We ran LAK on r2SCAN geometries on an In atom (bonded to 4 O; to 5 O without the defect; 3.75 Å from the defect) at interstitial H (charge -1; as a hydroxyl; nearest metals Ga at 2.4 Å, Zn at 2.5 Å, Ga at 3.1 Å, Ga at 3.6 Å and Zn at 3.6 Å) in amorphous InGaZnO4 of low density (5.24 g/cm³) (remark: such values missed their lab check, which had only other elements; a learned potential made the glass; it may ionize in a larger cell; metals trap two of the electrons, and in HSE06 such forms are almost never as stable as charge +1; includes a lasting rearrangement of the glass) and found that its quadrupole coupling C_Q of ¹¹⁵In is -263 MHz.